Computed values

At the HISS level, VRuCoSi3 [R3m] (-1% biaxial strain in the (0001) plane) shows a volume per atom of 13.5 Å3/atom.